Calculated properties

Compound & Symmetry & Functional & Result \\
\hline
tetragonal ScMnPd$_2$ & #123 & PBEsol & magnetocrystalline anisotropy per volume (positive for an easy axis) -0.513 MJ/m³; orbital moment of the most magnetic element 0.018 μB; Poisson's ratio (Hill average) 0.313; longitudinal speed of sound in a polycrystal 5.160 km/s; transverse speed of sound in a polycrystal 2.694 km/s; elastic Debye temperature 360.8 K \\
Cr2NiAg & P4/mmm & LDA & magnetocrystalline anisotropy per volume (positive for an easy axis) 0.304 MJ/m³; orbital moment of the most magnetic element -0.004 μB; Poisson's ratio (Hill average) 0.292 \\